Simulation summary

1. In4P2AsSb (space group I-42m), Si substituting for As, 1 in 4: GGA-PBEsol calculated electronic gap between occupied and empty levels 0.000 eV
2. tetragonal niobium tungsten silicide (Nb2WSi2) (space group No. 127), (100)-oriented surface, thickness t = 9.8 Å: BEEF-vdW electronic DOS in a window of about ±0.2 eV centered on the Fermi energy 0.551 states/eV per atom
3. trigonal sodium strontium lanthanum fluoride (NaSrLaF6) (space group No. 143), V_F⁰ (next to 8 F, 2 La, 1 Na and 1 Sr), 27-site supercell: GGA-PBEsol average nearest-neighbor outward relaxation at the defect site -0.002 Å, maximum displacement of a host atom from its unrelaxed position 0.052 Å
4. trigonal calcium platinum phosphide (CaPtP) (space group No. 164), V_P⁰, 54-site supercell: GGA-PBEsol electronic DOS in a window of about ±0.4 eV centered on the Fermi energy 0.520 states/eV per atom
5. orthorhombic intermetallic Ag5Cu4 (100) (space group No. 42), thickness t = 7.8 Å: r2SCAN+SOC E_vac − E_F 4.29 eV
6. trigonal potassium lithium rhodium fluoride (KLiRhF6) (space group No. 149), (11-20)-oriented surface, thickness t = 10.5 Å: r²SCAN VBM depth below vacuum 7.14 eV
7. hexagonal intermetallic Rh3In (space group No. 194): AM05 ΔE_f -0.13 eV/atom
8. monoclinic titanium tantalum niobium selenide (Ti2TaNbSe8) (space group No. 8): LDA electronic DOS in a window of about ±0.4 eV centered on the Fermi energy 0.447 states/eV per atom